Co$_{2}$ZrSi$_{2}$ (I4/mmm) was studied in TPSS, where its N(E) within ~0.2 eV of E$_{F}$ equals 0.497 states/eV per atom.
Within BEEF-vdW, NbIr$_{8}$ (I4/mmm) is found to have a N(E) within ~0.2 eV of E$_{F}$ of 0.890 states/eV per atom.